Simulation summary

formula & case & functional & carbon-13 contact hyperfine coupling [MHz] & b(¹³C) (where A∥ = a + 2b) [MHz] & net spin within the atom's Voronoi cell [electrons] \\
\hline
4H-SiC & phosphorus dopant on a carbon site neighboring a vanadium dopant on a silicon site, 4H polytype, charge +1, spin 1/2, on the quasi-cubic site of C and the quasi-cubic site of Si, about Cs symmetry, nucleus: C with 4 Si at 1.86 to 1.89 Å, 4.03 Å from the atom with the most spin, mean of 2 alike & PBEsol on HSE06 geometries & 11.2 & 1.10 & 0.010 \\